Formula; System; Functional; Remark; Result
amorphous Al2O3 with 7.2 F per nm²; reaction Ru(EtCp)2 → Ru(EtCp)* + EtCp* (Ru(EtCp)2 = bis(ethylcyclopentadienyl)ruthenium), 1.11 nm² cell, gas at 10 Pa; transition-state theory on r²SCAN+rVV10; "this method missed its lab check on sticking probabilities; an unconfirmed saddle; crowded by its periodic images; one patch of a glass that a learned potential made; the saddle may be that of another motion; the slab has a lower form; with estimated vibrations"; "Arrhenius activation energy at 250 °C, relative to the adsorbed state 3.57 eV; log10 of the forward prefactor in s⁻¹ at 250 °C, with the adsorbed state as the initial state 12.9; log10 of the surface reaction rate constant relative to the adsorbed state, k in s⁻¹, T = 250 °C -21.5; log10 k_r (reverse reaction, k_r in s⁻¹) at 250 °C 8.7; log₁₀ of the forward reaction rate per surface site (s⁻¹) at 250 °C, back reaction ignored -23.9"
bare Ru(0001); "reaction HfCl4 → HfCl3* + Cl* at a full inhibitor layer of isopropanol (bound by iPrOH → C3H7O* + ½ H2; 3.8 per nm²), 1.57 nm² cell, gas at 10 Pa"; transition-state theory on optB88-vdW//r²SCAN+rVV10; "not checked against measurements; from a constrained structure, not a true saddle; the inhibitors move aside, over an unknown barrier; the top may be a constrained point on the way into the layer; with estimated vibrations"; "Arrhenius activation energy at 250 °C, relative to the adsorbed state 0.38 eV; log10 k_r (reverse reaction, k_r in s⁻¹) at 250 °C 0.3"
bare (110) face of tungsten; "reaction SiH(NMe2)3 → Si(NMe2)3* + H* (SiH(NMe2)3 = tris(dimethylamino)silane) at a full inhibitor layer of aniline (bound by aniline → C6H6N* + ½ H2; 2.7 per nm²), less one molecule per cell,, A = 1.48 nm², P = 10 Pa"; transition-state theory on rev-vdW-DF2//r²SCAN+rVV10; "not checked against measurements; with estimated vibrations"; "Arrhenius activation energy at 250 °C, relative to the adsorbed state 0.51 eV; log10 of the surface reaction rate constant relative to the adsorbed state, k in s⁻¹, T = 250 °C 5.4; log10 k_r (reverse reaction, k_r in s⁻¹) at 250 °C 8.8; base-10 logarithm of the reactive sticking coefficient, 250 °C -5.0"
bare NiSi(010), in the setting Pnma, whose b is the shortest axis; "reaction [C4H9S]* + Ru(EtCp)2 → EtCp* + [C4H9S]Ru(EtCp) (Ru(EtCp)2 = bis(ethylcyclopentadienyl)ruthenium) at a full inhibitor layer of butanethiol (bound by BuSH → C4H9S* + H*; 4.4 per nm²), less one molecule per cell,, 1.13 nm² cell, gas at 10 Pa"; transition-state theory on rev-vdW-DF2//r²SCAN+rVV10; "not checked against measurements; from a constrained structure, not a true saddle; the reference layer relaxed to a lower form; the slab has a lower form; with estimated vibrations"; "Arrhenius activation energy at 250 °C, relative to the adsorbed state 3.46 eV; log10 of the surface reaction rate constant relative to the adsorbed state, k in s⁻¹, T = 250 °C -20.3; base-10 logarithm of the reactive sticking coefficient, 250 °C -34.1"
O-MoH(C5H5)2*-modified a-Ta2O5 (4.7 OH per square nanometre), the chemisorbed product of O-H* + MoCp2H2 → O-MoH(C5H5)2* + H2; reaction MoH(C5H5)2* + H2 → MoH2(C5H5)2* + H* (with that H on an atom that held the fragment, and then MoC10H12 leaves to the gas), A = 1.27 nm², P = 10 Pa; transition-state theory on rev-vdW-DF2//r²SCAN+rVV10; "not checked against measurements; a lower path may exist; one patch of a glass that a learned potential made; the precursor's own reaction is doubtful; the slab has a lower form"; "Arrhenius activation energy at 250 °C, relative to the adsorbed state 1.15 eV; log10 of the surface reaction rate constant relative to the adsorbed state, k in s⁻¹, T = 250 °C 0.6; log10 k_r (reverse reaction, k_r in s⁻¹) at 250 °C 2.2; base-10 logarithm of the reactive sticking coefficient, 250 °C -12.6"
bare (111) face of copper; "reaction AlH3(NMe3) → AlH3* + NMe3* (AlH3(NMe3) = trihydrido(trimethylamine)aluminium) at a full inhibitor layer of butanethiol (bound by BuSH → C4H9S* + ½ H2; 6.1 per nm²), A = 1.48 nm², P = 10 Pa"; transition-state theory on r²SCAN+rVV10; "not checked against measurements; a higher saddle may lie on the way; an unconfirmed saddle; includes a rearrangement of the surface; other bonds change too; the inhibitors move aside, over an unknown barrier; with estimated vibrations"; "Arrhenius activation energy at 250 °C, relative to the adsorbed state 2.14 eV; log10 of the forward prefactor in s⁻¹ at 250 °C, with the adsorbed state as the initial state 12.3; log10 of the surface reaction rate constant relative to the adsorbed state, k in s⁻¹, T = 250 °C -8.3; log10 k_r (reverse reaction, k_r in s⁻¹) at 250 °C -8.4; base-10 logarithm of the reactive sticking coefficient, 250 °C -23.4"
Si(100)-(2×1), with one NH2 and one H on each dimer, and every NH2 on the same side of the row; "reaction N-H* + Hf(NMe2)4 → N-Hf(NMe2)3* + HNMe2 (Hf(NMe2)4 = tetrakis(dimethylamido)hafnium) at a full inhibitor layer of butanethiol (bound by BuSH + NH2* → C4H9S* + NH3; 3.4 per nm²), less one molecule per cell,, 1.18 nm² cell, gas at 10 Pa"; transition-state theory on optB88-vdW//r²SCAN+rVV10; "not checked against measurements; an unconfirmed saddle; with estimated vibrations"; "Arrhenius activation energy at 250 °C, relative to the adsorbed state 0.87 eV; log10 of the surface reaction rate constant relative to the adsorbed state, k in s⁻¹, T = 250 °C 0.2; log10 k_r (reverse reaction, k_r in s⁻¹) at 250 °C 9.5; base-10 logarithm of the reactive sticking coefficient, 250 °C -8.8"
amorphous HfO2 with 6.7 OH per nm²; "reaction [C4H7O2]* + Hf(NMe2)4 → NMe2* + [C4H7O2]Hf(NMe2)3* (Hf(NMe2)4 = tetrakis(dimethylamido)hafnium) at a full inhibitor layer of butanoic acid (bound by nPrCOOH + OH* → C4H7O2* + H2O; 5.0 per nm²), 1.19 nm² cell, gas at 10 Pa"; transition-state theory on optB88-vdW//r²SCAN+rVV10; "not checked against measurements; from a constrained structure, not a true saddle; one patch of a glass that a learned potential made; with estimated vibrations"; "Arrhenius activation energy at 250 °C, relative to the adsorbed state 3.43 eV; log10 of the surface reaction rate constant relative to the adsorbed state, k in s⁻¹, T = 250 °C -25.6; base-10 logarithm of the reactive sticking coefficient, 250 °C -36.4"
hydroxylated monoclinic ZrO2(-111), with 4.5 bridging OH per nm², carrying the product of O-H* + Ru(cymene)(chd) → O-Ru(cymene)(chd·H)*; reaction Ru(cymene)(chd·H)* + H2 → RuH(cymene)* + chd·H2, A = 1.33 nm², P = 10 Pa; transition-state theory on r²SCAN+rVV10; "not checked against measurements; a lower path may exist"; "Arrhenius activation energy at 250 °C, relative to the adsorbed state 0.79 eV; log10 of the forward prefactor in s⁻¹ at 250 °C, with the adsorbed state as the initial state 12.6; log10 of the surface reaction rate constant relative to the adsorbed state, k in s⁻¹, T = 250 °C 5.0; log10 k_r (reverse reaction, k_r in s⁻¹) at 250 °C 10.6; base-10 logarithm of the reactive sticking coefficient, 250 °C -11.4"
a-Si2N2O with NH2, OH and NH surface densities of 1.7, 3.4 and 3.4 nm⁻²; "reaction N-H* + Hf(NMe2)4 → N-Hf(NMe2)3* + HNMe2 (Hf(NMe2)4 = tetrakis(dimethylamido)hafnium) at a full inhibitor layer of (dimethylamino)trimethylsilane (bound by SiMe3(NMe2) + H* → SiC3H9* + C2H7N; 2.5 per nm²), A = 1.18 nm², P = 10 Pa"; transition-state theory on rev-vdW-DF2//r²SCAN+rVV10; "not checked against measurements; its edge-sharing tetrahedra may be unusually reactive; one patch of a glass that a learned potential made; the slab has a lower form; with estimated vibrations"; "Arrhenius activation energy at 250 °C, relative to the adsorbed state 2.17 eV; log10 of the surface reaction rate constant relative to the adsorbed state, k in s⁻¹, T = 250 °C -14.9; log10 k_r (reverse reaction, k_r in s⁻¹) at 250 °C 9.8; base-10 logarithm of the reactive sticking coefficient, 250 °C -29.8"
bare (0001) face of cobalt; "reaction MoO2Cl2 → MoO2Cl2* (between the inhibitors) at a full inhibitor layer of butanal (bound by butanal → C4H7O* + ½ H2; 6.1 per nm²), less one molecule per cell,, A = 1.47 nm², P = 10 Pa"; transition-state theory on r²SCAN+rVV10; "not checked against measurements; from a constrained structure, not a true saddle; the inhibitors move aside, over an unknown barrier; the reference layer relaxed to a lower form; the top may be a constrained point on the way into the layer; with estimated vibrations"; "Arrhenius activation energy at 400 °C, relative to the adsorbed state 0.58 eV; log10 of the forward prefactor in s⁻¹ at 400 °C, with the adsorbed state as the initial state 12.2; log10 of the surface reaction rate constant relative to the adsorbed state, k in s⁻¹, T = 400 °C 7.9; log10 k_r (reverse reaction, k_r in s⁻¹) at 400 °C -2.5; log₁₀ of the forward reaction rate per surface site (s⁻¹) at 400 °C, back reaction ignored -2.2"
bare Mo(110); "reaction [C7H5O2]* + MoO2Cl2 → Cl* + [C7H5O2]MoO2Cl* at a full inhibitor layer of benzoic acid (bound by PhCOOH → C7H5O2* + ½ H2; 2.0 per nm²), 1.54 nm² cell, gas at 10 Pa"; transition-state theory on rev-vdW-DF2//r²SCAN+rVV10; "not checked against measurements; a lower path may exist; from a constrained structure, not a true saddle; the top may be a constrained point on the way into the layer; with estimated vibrations"; "Arrhenius activation energy at 400 °C, relative to the adsorbed state 1.52 eV; log10 of the surface reaction rate constant relative to the adsorbed state, k in s⁻¹, T = 400 °C 1.8; log10 k_r (reverse reaction, k_r in s⁻¹) at 400 °C 9.7; log₁₀ of the forward reaction rate per surface site (s⁻¹) at 400 °C, back reaction ignored 1.4"
amorphous SiO2 with 4.1 OH per nm²; reaction O-H* + NiCp2 → O-Ni(C5H5)* + CpH (NiCp2 = bis(cyclopentadienyl)nickel), 1.45 nm² cell, gas at 10 Pa; transition-state theory on rev-vdW-DF2//r²SCAN+rVV10; "this method missed its lab check on sticking probabilities; one patch of a glass that a learned potential made; the adsorbed and transition states count from slightly different forms of the surface; the reference surface relaxed to a lower form; the slab has a lower form"; "Arrhenius activation energy at 250 °C, relative to the adsorbed state 0.91 eV; log10 of the surface reaction rate constant relative to the adsorbed state, k in s⁻¹, T = 250 °C 3.6"
amorphous MoO3 with an OH density of 4.1 nm⁻², as a model of native Mo oxide; "reaction O-H* + MoCl5 → O-MoCl4* + HCl at a full inhibitor layer of acetic acid (bound by AcOH + OH* → C2H3O2* + H2O; 4.1 per nm²), less one molecule per cell,, A = 1.46 nm², P = 10 Pa"; transition-state theory on HSE06-D3(BJ)//r²SCAN+rVV10; "not checked against measurements; from a constrained structure, not a true saddle; one patch of a glass that a learned potential made; the products lie above the transition state; the reference layer relaxed to a lower form; with estimated vibrations"; "Arrhenius activation energy at 400 °C, relative to the adsorbed state 0.33 eV; log10 of the surface reaction rate constant relative to the adsorbed state, k in s⁻¹, T = 400 °C 10.8"
bare (110) face of tantalum; "reaction Ru(EtCp)2 → C14H17Ru* + H* (by C-H scission; Ru(EtCp)2 = bis(ethylcyclopentadienyl)ruthenium), A = 1.23 nm², P = 10 Pa"; transition-state theory on r²SCAN+rVV10; "this method missed its lab check on sticking probabilities; the adsorbed molecule has a nearly broken bond; with estimated vibrations"; "Arrhenius activation energy at 250 °C, relative to the adsorbed state 0.89 eV; log10 of the forward prefactor in s⁻¹ at 250 °C, with the adsorbed state as the initial state 14.1; log10 of the surface reaction rate constant relative to the adsorbed state, k in s⁻¹, T = 250 °C 5.6"
bare WC(0001), ending in W; "reaction Ru(tmm)(CO)3 → C7H5O3Ru* + H* (by C-H scission; Ru(tmm)(CO)3 = tricarbonyl(trimethylenemethane)ruthenium), 0.88 nm² cell, gas at 10 Pa"; transition-state theory on optB88-vdW//r²SCAN+rVV10; "r2SCAN+rVV10 missed its lab check on sticking probabilities; the adsorbed molecule has a nearly broken bond; with estimated vibrations"; "Arrhenius activation energy at 250 °C, relative to the adsorbed state 0.51 eV; log10 of the surface reaction rate constant relative to the adsorbed state, k in s⁻¹, T = 250 °C 8.7"